DFT-HSE06 gives a slab cut parallel to the (11-20) plane of TiZnGa (about 8 Å thick, with Pb for the outermost Ga) an electronic DOS in a window of about ±0.2 eV centered on the Fermi energy of 0.352 states/eV per atom.
DFT-PBEsol predicts that Ba3InO (space group Pm-3m) has an electronic DOS in a window of about ±0.4 eV centered on the Fermi energy of 0.785 states/eV per atom, a Voigt–Reuss–Hill shear modulus of 17.52 GPa, a Hill-averaged Young's modulus of 45.30 GPa, an elastic modulus C11 of 57.12 GPa, an elastic modulus C12 of 26.00 GPa and an elastic modulus C44 of 18.97 GPa.
DFT-HSE06 gives the (100) surface of SrScHfPt2 (space group I-4m2) (6.8 Å film) (remark: doubtful: it includes the strain energy of another functional's geometry) a surface formation energy of 1.3 J m-2.
r²SCAN+rVV10 gives a neutral vacancy on the S sublattice (V(S)) (site 1 of 8) in NbW2SnS8 (space group P3m1) (36-atom cell) an electronic DOS in a window of about ±0.4 eV centered on the Fermi energy of 0.259 states/eV per atom.
DFT-HSE06 predicts that a neutral vacancy on the Te sublattice (V(Te)) (next to 4 Bi and 2 In) in InBi3Te4 (space group I4/mmm) (40-atom cell) (remark: doubtful) has an electronic DOS in a window of about ±0.4 eV centered on the Fermi energy of 0.348 states/eV per atom.
DFT-HSE06 predicts that RhPt2Zn4 (space group I4/mmm) has an electronic DOS in a window of about ±0.4 eV centered on the Fermi energy of 0.216 states/eV per atom.
DFT (LDA) predicts that Mg4ZnSTe3Se (space group P1) (remark: doubtful: it includes the strain energy of another functional's geometry) has an E_f of -0.9 eV atom⁻¹.
DFT-r2SCAN predicts that the (110) surface of MgZr3Pt2PdAl2 (space group Amm2) (5.2 Å film) has a surface formation energy of 1.9 J m-2.